First-principles data

1. the reaction Ni(PF3)4* → Ni(PF3)3* + PF3* on Si-terminated NiSi2(111): rev-vdW-DF2 (remark: this method missed its lab check; only an estimate, as no saddle converged) activation barrier from the adsorbed reactant 1.30 eV, energy of the transition state relative to the gas-phase reactant 0.81 eV
2. phosphorus atom adsorbed on the Al termination of Al$_3$Ta(110), 1.4 P atoms per nm², energetically preferred site: rev-vdW-DF2 largest displacement of a host atom 0.24 Å, strain energy of the host lattice 0.30 eV
3. H interstitial in amorphous In-Ga-O (In:Ga = 1:1), mean over samples: DD-PBE0 (remark: a learned potential made the glass; the activation energy is too high, to judge by measurements) long-range migration barrier from the deepest site (charge +1) 1.54 eV
4. AlH$_3$(N(CH$_3$)$_3$)* → AlH$_2$(N(CH$_3$)$_3$)* + H* on Cu(111): harmonic transition-state theory on r2SCAN+rVV10//rev-vdW-DF2 (remark: the same calculation in rev-vdW-DF2 missed its lab check on barriers; it probably has a faster way to split) log10 of the forward rate constant in s⁻¹ (200 °C) 12.9, log10 of the forward rate constant in s⁻¹ (300 °C) 12.9, log10 of the forward rate constant in s⁻¹ (400 °C) 12.9, log10 of the backward rate constant in s⁻¹ (300 °C, per site at unit coverages) 11.5, log10 of the reaction probability per collision from the gas (300 °C) 0.0
5. gas-phase reaction W(NEt2)6 → WH(NEt2)5 + EtN=CHMe: transition-state theory on PBE0-D3(BJ) (remark: not checked against measurements) log10 of the high-pressure rate constant in s⁻¹ (200 °C) -12.0, log10 of the high-pressure rate constant in s⁻¹ (300 °C) -7.5, log10 of the high-pressure rate constant in s⁻¹ (400 °C) -4.4
6. gaseous BHEt2⁺, doublet, cation of: diethylborane: ωB97X-D3(BJ) Hirshfeld charge on the B atom 0.30 e, Hirshfeld charge on the lone H on the central B 0.00 e, least positive Hirshfeld charge on one ethyl ligand 0.31 e, most positive Hirshfeld charge on one ethyl ligand 0.40 e, Hirshfeld spin population on the B atom 0.19, Hirshfeld spin population on the lone H on the central B 0.01
7. gaseous GeH3(OiPr): PBE0-D3(BJ) dipole moment 1.10 D, HOMO energy -7.65 eV, computed HOMO-LUMO gap 7.44 eV, zero-point energy 318.8 kJ/mol, standard entropy at 298 K 367 J/(mol K), harmonic wavenumber of the strongest infrared band 2130 cm-1
8. gaseous SnF3(AsH3), name: (arsine)trifluorotin: ωB97M-V//ωB97X-D3(BJ) (remark: not checked against measurements) adiabatic ionization energy 7.75 eV
9. gas-phase reaction AlH2(NHMe) → AlH2 + NHMe: PBE0-D3(BJ) Al-N distance to the leaving ligand in the reactant 1.767 Å, total Wiberg-Mayer bond order to the leaving ligand 1.01, relaxed force constant of the bond that breaks 394 N/m, Bader charge on the leaving ligand in the reactant -0.79 e, electronic dissociation energy to unrelaxed fragments 425 kJ/mol
10. rhombohedral Li2 Si1 (R$\bar{3}$m, no. 166), r2SCAN-relaxed structure: LAK ballistic conductance per area (across the (0001) plane) 0.181 ×10¹⁵ S/m², ballistic conductance per area (across the (10-10) plane) 0.388 ×10¹⁵ S/m², ballistic conductance per area (across the (11-20) plane) 0.381 ×10¹⁵ S/m², ballistic conductance per area (across the (10-11) plane) 0.381 ×10¹⁵ S/m²
11. non-crystalline In–Ga–Zn oxide with [In]:[Ga]:[Zn] = 5:1:6, O atom (bonded to 2 In, 1 Ga and 1 Zn; 2.82 Å from the defect) at an O vacancy holding two H (charge 0; as two H on metals; the missing O was bonded to 1 In and 3 Zn; nearest metals Zn at 1.9 Å, Zn at 1.9 Å, In at 2.1 Å, Zn at 2.2 Å and In at 3.6 Å): HSE06 on r2SCAN geometries (remark: such values missed their lab check; a learned potential made the glass; the sign means little, as η is near 1) quadrupole coupling C_Q of ¹⁷O 2.01 MHz
12. [Zn(CH$_3$S)(H$_2$O)$_4$]⁺ dissolved in water, distorted trigonal bipyramidal, singlet, ligand bound by 1 thiol S; ligand, in any protonation state: methanethiolate: B3LYP-D4/C-PCM with no outer waters highest harmonic wavenumber 3829 cm-1
13. unsupported (001) thin film of β-phase (C2/m) Ga$_2$O$_3$ with a thickness of 6 cation layers, indexed on a 12.2 × 3.0 × 5.8 Å cell, 2×1 cell, with 2 × (O replaced by 2 F) on each face per 37 Å² cell: r2SCAN+rVV10 (remark: not checked against measurements) mean bond length of O bound to 4 cations (at the surface) 2.01 Å, mean Bader charge of O bound to 4 cations (at the surface) -1.31 e
14. the reaction CH2NH* → CHNH* + H* on Ru(10-15): RPBE//rev-vdW-DF2 (remark: not checked against measurements) reaction energy (each species adsorbed separately) -0.07 eV
15. H2S adsorbed on β-Si3N4(0001) with 6.0 NH2 and 6.0 NH per nm², coverage 0.67 per nm², intact: r2SCAN+rVV10 (remark: not checked against measurements) adsorption energy (negative if bound) -0.32 eV
16. an adlayer of atomic O on Al-terminated Al3Ti(110), 1.4 nm² cell: rev-vdW-DF2 (remark: lies above a mixture of thinner and denser layers in rev-vdW-DF2) work function (2.1 per nm²) 4.21 eV, mean Bader charge per adsorbate (2.1 per nm²) -1.65 e, work function (4.3 per nm²) 4.50 eV, work function (6.4 per nm²) 4.62 eV
17. second intermediate in the aqueous cleavage of the Si-Si bond of Si(GeH3)(SiH3)(OH)-SiH3 (a cluster model of SiGe) by F⁻, 3 further explicit waters, etchant at 1 mol/L, associative path; at this point: with the bond broken and a new group on the center: ωB97M-V/SMD//B3LYP-D4 intrinsic atomic orbital charge on the central Si 1.13 e, intrinsic atomic orbital charge on the leaving Si -0.23 e, Si-F Wiberg bond order (new bond) 0.58
18. NbBr4 (C2/m): r2SCAN+rVV10//rev-vdW-DF2 (remark: not checked against measurements) harmonic enthalpy of formation at 298 K (from solid Nb and Br2 gas at 1 bar) -1.289 eV/atom
19. clean Pt(111), acetic acid adsorbed, supercell area of 1.07 nm²: rev-vdW-DF2//r2SCAN+rVV10 (remark: this method missed its lab check on desorption; its electronic state is in doubt) molecular adsorption energy (negative if bound) -0.65 eV
20. rutile SnO2 (P42/mnm), vacancy of Sn, charge -1, spin 1/2, about C1 symmetry: r2SCAN on HSE06 geometries (remark: the state is in doubt) net spin on all the O atoms 1.01 electrons, net spin on all the Sn atoms -0.01 electrons
21. tetragonal Au2 Y1 (I4/mmm, no. 139), r2SCAN-relaxed structure: r2SCAN + Boltzmann transport with a constant relaxation time (remark: this method missed its lab check on Hall coefficients for a constant mean free path; the mean Hall coefficient's sign depends on the scattering that is assumed) ordinary weak-field Hall coefficient at 295 K (negative if electron-like) (field along a) -3.21 ×10⁻¹⁰ m³/C, ordinary weak-field Hall coefficient at 295 K (negative if electron-like) (field along c) 1.30 ×10⁻¹⁰ m³/C, ordinary weak-field Hall coefficient at 295 K (negative if electron-like) (averaged over directions) -1.71 ×10⁻¹⁰ m³/C
22. silanol-terminated SiO$_2$ (α-cristobalite, (101) face) with 4.9 single ≡Si–OH sites per nm², surface O atom (bonded to Si, and to La of the adsorbate; accepting an H bond from O; 0.3 Å below the adsorbate-free surface's top heavy atom; one of 2 alike) beside the adsorbed product of the step La-O-H* + Hf(NMe2)4 → La-O-Hf(NMe2)3* + HNMe2 (earlier: LaCp3 binds at O-H and loses Cp as CpH, then H2O replaces the grafted group's Cp with OH, releasing CpH (twice)), areal coverage of 0.61 per square nanometer: r2SCAN+rVV10 (remark: the product may have lower forms) bond length O-Si 1.59 Å, bond length O-La (to the adsorbate) 2.40 Å, hydrogen-bond length from H to its acceptor (accepted from O) 1.72 Å
23. fluorinated α-Al2O3(1-102), with 8.2 terminal F and 8.2 bridging F per nm², etch step *AlF3 + HF(g) → *AlF3-F + H (on 1 O) (HF splitting its H-F bond), in-plane cell area of 1.22 nm²: HSE06-D3(BJ)//r2SCAN+rVV10 (remark: not checked against measurements; a surface atom is also pulled from its site; other bonds change too; the product isn't quite the equation's; the surface is metastable, as it has a lower form) reaction energy (from the separated reactants to the product) -1.27 eV
24. gas-phase abstraction MoH2Cp2 + NH2 → MoHCp2 + NH3: transition-state theory with Eckart tunneling on ωB97M-V//ωB97X-D3(BJ) (remark: not checked against measurements; overstated, as the saddle lies below the reactants) log10 of the rate constant in cm³ molecule⁻¹ s⁻¹ (100 °C, high-pressure limit) -11.7, log10 of the rate constant in cm³ molecule⁻¹ s⁻¹ (200 °C, high-pressure limit) -11.8, log10 of the rate constant in cm³ molecule⁻¹ s⁻¹ (300 °C, high-pressure limit) -11.9, log10 of the rate constant in cm³ molecule⁻¹ s⁻¹ (400 °C, high-pressure limit) -11.9
25. wurtzite GaN with B on 16.7% of the cation sites, (0001) film at +1% biaxial strain, one quasi-random Ga40B8N48 cell, single domain: DFT (PBEsol) (remark: not checked against measurements; linear only in small strains; functionals disagree widely) piezoelectric constant e33 0.23 C/m²
26. SiF2I2(a) → SiFI2(a) + F(a) on CoSi(100)-Co/Si: harmonic transition-state theory on RPBE//rev-vdW-DF2 (remark: only an estimate, as no saddle converged) log10 of the forward rate constant in s⁻¹ (200 °C) 3.6, log10 of the forward rate constant in s⁻¹ (300 °C) 5.3, log10 of the forward rate constant in s⁻¹ (400 °C) 6.4, log10 of the backward rate constant in s⁻¹ (300 °C, per site at unit coverages) -3.2, log10 of the reaction probability per collision from the gas (300 °C) -10.9
27. clean W(110), reaction [C2H5S]* + HfCp(NMe2)3 → NMe2* + [C2H5S]Hf(C5H5)(NMe2)2 (HfCp(NMe2)3 = (cyclopentadienyl)tris(dimethylamido)hafnium) at a full inhibitor layer of ethanethiol (bound by EtSH → C2H5S* + ½ H2; 6.1 per nm²), A = 1.48 nm², P = 10 Pa: transition-state theory on r2SCAN+rVV10 (remark: not checked against measurements; from a constrained structure, not a true saddle; the final products' energy is unknown; with estimated vibrations) log10 of the net rate per site in s⁻¹, ignoring competing reactions (150 °C) -74.2, log10 of the net rate per site in s⁻¹, ignoring competing reactions (250 °C) -61.4, log10 of the net rate per site in s⁻¹, ignoring competing reactions (350 °C) -52.6
28. wurtzite GaN with In on 8.33% of the cation sites, (0001) film at +1% biaxial strain, one quasi-random Ga44In4N48 cell: r2SCAN meta-GGA (remark: not checked against measurements) static permittivity perpendicular to c (at fixed strain) 10.22, static permittivity along c (at fixed strain) 11.10
29. pair of neutral Sc and Sn atoms in vacuum, lowest-energy state found, with respect to the isolated atoms: scalar-relativistic MP2 (remark: not checked against measurements) interaction energy (1.3 Å apart) 49.97 eV, interaction energy (1.4 Å apart) 33.20 eV, interaction energy (1.5 Å apart) 21.85 eV, interaction energy (1.6 Å apart) 14.22 eV, interaction energy (1.8 Å apart) 5.559 eV, interaction energy (2 Å apart) 1.575 eV
30. orthorhombic Pca2_1 Hf$_{0.5}$Zr$_{0.5}$O$_2$ with Al and Ce on 12.5% and 6.25% of the cation sites and compensating V_O on 3.12% of the O sites, cell and ions relaxed to zero stress, single Hf$_{13}$Zr$_{13}$Al$_4$Ce$_2$O$_{62}$ SQS cell: r2SCAN meta-GGA (remark: not checked against measurements; the polar phase is strongly distorted) mean optical permittivity 4.80
31. bare TiN(100), reaction Ru(dmbd)(CO)3 → Ru(dmbd)(CO)2* + CO* (Ru(dmbd)(CO)3 = tricarbonyl(2,3-dimethylbutadiene)ruthenium) at a full inhibitor layer of acetic acid (bound by AcOH → C2H3O2* + ½ H2; 5.6 per nm²), 1.78 nm² cell: rev-vdW-DF2//r2SCAN+rVV10 (remark: not checked against measurements; from a constrained structure, not a true saddle) transition-state energy (relative to the separated reactants) 3.24 eV, shift of the transition-state energy by the inhibitor (inhibited less uninhibited surface, each at its best site) 3.81 eV
32. amorphous InGaZnO4 of low density (4.75 g/cm³), Zn atom (with a share of the trapped electrons; neighbours O at 1.99, 2.00 and 2.04 Å; nearest metal Zn at 2.35 Å; 2.98 Å from the defect) at an O vacancy holding one H (charge -1; as H on metal; the missing O was bonded to 1 In, 2 Ga and 1 Zn; nearest metals Ga at 1.9 Å, Ga at 2.2 Å, In at 2.3 Å, Ga at 2.9 Å and Zn at 3.0 Å): HSE06 on r2SCAN geometries (remark: such values missed their lab check; a learned potential made the glass; metals trap two of the electrons, and in HSE06 such forms are almost never as stable as charge +1) quadrupole coupling C_Q of ⁶⁷Zn 14.4 MHz, field-gradient asymmetry η 0.77